Computed values

When Ni4GeSi3 (R3) (+1% biaxial strain in the (0001) plane) is calculated with PBE, the ε⊥ (normal to the (0001) plane) is -1.073 %.